{"compound": "Si₃Ge(112) (P4̄m2) [diamond structure (110)] covered by iridium oxide (100) (P4₂/mnm)", "method": "r2SCAN+rVV10", "remark": "this method failed a lab check: work of separation", "ideal work of separation [J/m²]": 3.64}
{"compound": "barium hydride (001) (Pnma) covered by KAgO(110) (I4/mmm)", "method": "r2SCAN+rVV10", "ideal work of separation [J/m²]": 0.53, "smallest cross-interface atomic separation [Å]": 1.82, "interfacial dipole energy [eV]": -0.65}
{"compound": "Ag₂SiS₃(001) (P2₁/c) covered by lutetium niobate (110) (C2/c)", "method": "r2SCAN+rVV10", "ideal work of separation [J/m²]": 0.78, "smallest cross-interface atomic separation [Å]": 2.32, "interfacial dipole energy [eV]": -1.13}
{"compound": "rhenium(101̄0) (P6₃/mmc) covered by titanium disilicide (001) (Cmcm)", "method": "r2SCAN+rVV10", "ideal work of separation [J/m²]": 4.54, "smallest cross-interface atomic separation [Å]": 2.43, "work function of the film minus that of the substrate [eV]": -0.20}